Computed values

Within r2SCAN+rVV10, Mg(BH4)2 (P-3m1) (orbitals: B H Mg) is found to have a B p-projected share of the lowest unoccupied states of the isolated monolayer of 13 %, a H s contribution to the monolayer conduction band minimum of 3 % and a Mg s contribution to the monolayer conduction band minimum of 54 %.